The (V_O + H_i) complex in theta-Al2O3 (C2/m) (charge 0, spin 1/2, on the O site with 3 Al at a mean 1.79 Å, about Cs symmetry, nucleus: O with 3 Al at 1.76 to 1.87 Å, 3.07 Å from the atom with the most spin) was studied in DD-PBE0 on HSE06 geometries (remark: this charge is never the stable one), where its ¹⁷O hyperfine coupling (Axx + Ayy + Azz)/3 equals -14.6 MHz, its ¹⁷O anisotropic hfi parameter (A∥ − a)/2 equals -2.27 MHz, its ¹⁷O nuclear quadrupole coupling e²Qq/h equals 3.13 MHz and its ∫(ρ↑ − ρ↓) dV over the atom's Voronoi cell equals 0.025 electrons.
Ti on Hf's site in HfO2 (Pca21) (charge +1, spin 1/2, about C1 symmetry, nucleus: O with 3 Hf at 2.02 to 2.19 Å, 5.06 Å from the atom with the most spin) was studied in PBEsol on HSE06 geometries (remark: a lower, rearranged state exists; the electron may be partly the host's own), where its ¹⁷O hyperfine coupling (Axx + Ayy + Azz)/3 equals -2.13 MHz, its ¹⁷O anisotropic hfi parameter (A∥ − a)/2 equals -4.84 MHz, its ¹⁷O nuclear quadrupole coupling e²Qq/h equals 1.58 MHz and its ∫(ρ↑ − ρ↓) dV over the atom's Voronoi cell equals 0.030 electrons.
The (Si_Zr + Si_Zr) complex in baddeleyite (ZrO2) (charge -1, spin 1/2, about C1 symmetry, nucleus: O with 1 Si at 1.81 Å and 3 Zr at 2.19 to 2.29 Å, 2.21 Å from the atom with the most spin) was studied in HSE06 (remark: this charge is never the stable one), where its ¹⁷O hyperfine coupling (Axx + Ayy + Azz)/3 equals -3.88 MHz, its ¹⁷O anisotropic hfi parameter (A∥ − a)/2 equals -2.84 MHz, its ¹⁷O nuclear quadrupole coupling e²Qq/h equals -2.66 MHz, its η equals 0.22, its ∫(ρ↑ − ρ↓) dV over the atom's Voronoi cell equals 0.061 electrons and its p contribution to the site's PAW-sphere spin magnetisation equals 0.001 electrons.
The (Cl_O + Li_Ga) complex in β-Ga2O3 (charge +1, spin 1, on the Ga site with 4 O at a mean 1.84 Å and the O site with 3 Ga at a mean 1.91 Å, about Cs symmetry, nucleus: O with 3 Ga at 1.86 to 2.04 Å, 2.4 Å from the atom with the most spin, mean of 2 alike) was studied in HSE06, where its ¹⁷O hyperfine coupling (Axx + Ayy + Azz)/3 equals -22.3 MHz, its ¹⁷O anisotropic hfi parameter (A∥ − a)/2 equals -15.4 MHz, its ¹⁷O nuclear quadrupole coupling e²Qq/h equals 2.42 MHz, its η equals 0.15, its ∫(ρ↑ − ρ↓) dV over the atom's Voronoi cell equals 0.177 electrons and its atomic s spin population ρs (PAW sphere) equals 0.007 electrons.
Within HSE06, the (Al_Mg + Sc_Mg) complex in rock-salt MgO (charge +1, spin 1/2, about C2v symmetry, nucleus: O with 1 Al at 1.93 Å, 4 Mg at 2.05 to 2.35 Å and 1 Sc at 2.20 Å, 2.2 Å from the atom with the most spin, mean of 2 alike) is found to have a ¹⁷O hyperfine coupling (Axx + Ayy + Azz)/3 of -12.3 MHz, a ¹⁷O anisotropic hfi parameter (A∥ − a)/2 of -3.08 MHz, a ¹⁷O nuclear quadrupole coupling e²Qq/h of -1.33 MHz, a η of 0.76, a ∫(ρ↑ − ρ↓) dV over the atom's Voronoi cell of 0.035 electrons and an atomic s spin population ρs (PAW sphere) of 0.001 electrons.
Within r²SCAN on HSE06 geometries, the point defect Co_Ti in rutile (TiO2) (charge +2, spin 3/2, about Cs symmetry, nucleus: O with 3 Ti at 1.91 to 2.01 Å, 4.36 Å from the atom with the most spin, mean of 2 alike) (remark: a lower, rearranged state exists; in a test radical the isotropic part was over 25% off the all-electron value) is found to have a ¹⁷O hyperfine coupling (Axx + Ayy + Azz)/3 of -1.35 MHz and a ¹⁷O anisotropic hfi parameter (A∥ − a)/2 of -1.21 MHz.
Within HSE06, W on Sn's site in rutile SnO2 (P42/mnm) (charge +1, spin 1/2, about D2h symmetry, nucleus: O with 1 W at 1.95 Å and 2 Sn at 2.15 Å, 1.95 Å from the atom with the most spin, mean of 2 alike) (remark: sensitive to the k-mesh) is found to have a ¹⁷O hyperfine coupling (Axx + Ayy + Azz)/3 of 2.20 MHz, a ¹⁷O anisotropic hfi parameter (A∥ − a)/2 of 1.33 MHz, a ¹⁷O nuclear quadrupole coupling e²Qq/h of 3.98 MHz, a η of 0.06, a ∫(ρ↑ − ρ↓) dV over the atom's Voronoi cell of -0.004 electrons and a p contribution to the site's PAW-sphere spin magnetisation of -0.013 electrons.
The point defect Al_Ge in α-quartz GeO2 (charge 0, spin 1/2, about C1 symmetry, nucleus: O with 1 Al at 1.70 Å and 1 Ge at 1.71 Å, 2.77 Å from the atom with the most spin) was studied in HSE06 (remark: HSE06, which gave the structure, may spread the hole too far), where its ¹⁷O hyperfine coupling (Axx + Ayy + Azz)/3 equals -1.58 MHz, its ¹⁷O anisotropic hfi parameter (A∥ − a)/2 equals -6.63 MHz, its ¹⁷O nuclear quadrupole coupling e²Qq/h equals -5.95 MHz, its η equals 0.33, its ∫(ρ↑ − ρ↓) dV over the atom's Voronoi cell equals 0.037 electrons and its atomic s spin population ρs (PAW sphere) equals 0.001 electrons.
S on O's site in HfZrO4 (Pc) (polar orthorhombic phase, Hf and Zr in alternate (001) planes, charge +3, spin 1/2, on the O site with 2 Hf and 1 Zr at a mean 2.11 Å, about C1 symmetry, nucleus: O with 2 Hf at 2.01 to 2.14 Å and 2 Zr at 2.23 to 2.33 Å, 4.15 Å from the atom with the most spin) was studied in HSE06 (remark: this charge is never the stable one), where its ¹⁷O hyperfine coupling (Axx + Ayy + Azz)/3 equals -4.30 MHz, its ¹⁷O anisotropic hfi parameter (A∥ − a)/2 equals -2.94 MHz, its ¹⁷O nuclear quadrupole coupling e²Qq/h equals -1.49 MHz, its η equals 0.13, its ∫(ρ↑ − ρ↓) dV over the atom's Voronoi cell equals 0.017 electrons and its atomic s spin population ρs (PAW sphere) equals 0.001 electrons.
Within DD-PBE0 on HSE06 geometries, vanadium at the Hf position in zircon-type HfSiO4 (charge -2, spin 3/2, about C2v symmetry, nucleus: O with 1 Si at 1.60 Å, 1 V at 2.12 Å and 1 Hf at 2.16 Å, 2.12 Å from the atom with the most spin, mean of 2 alike) is found to have a ¹⁷O hyperfine coupling (Axx + Ayy + Azz)/3 of 4.07 MHz, a ¹⁷O anisotropic hfi parameter (A∥ − a)/2 of 0.19 MHz and a ∫(ρ↑ − ρ↓) dV over the atom's Voronoi cell of 0.031 electrons.
The point defect Os_Ga in InGaZnO4 (P2/m) (Ga and Zn ordered in rows, charge 0, spin 3/2, about Cs symmetry, nucleus: O with 2 Ga at 1.87 to 2.14 Å and 2 Zn at 1.98 Å, 3.63 Å from the atom with the most spin) was studied in r²SCAN on HSE06 geometries (remark: in a test radical the isotropic part was over 25% off the all-electron value), where its ¹⁷O hyperfine coupling (Axx + Ayy + Azz)/3 equals -7.59 MHz and its ¹⁷O anisotropic hfi parameter (A∥ − a)/2 equals -0.89 MHz.
Vanadium (V, which isn't a vacancy) on Y's site in cubic Y2O3 (Ia-3) (charge -1, spin 3/2, on the Y site with 6 O at a mean 2.28 Å, about S6 symmetry, nucleus: O with 3 Y at 2.22 to 2.28 Å and 1 V at 2.27 Å, 2.27 Å from the atom with the most spin, mean of 6 alike) was studied in r²SCAN on HSE06 geometries (remark: in a test radical the isotropic part was over 25% off the all-electron value), where its ¹⁷O hyperfine coupling (Axx + Ayy + Azz)/3 equals -0.54 MHz and its ¹⁷O anisotropic hfi parameter (A∥ − a)/2 equals 0.67 MHz.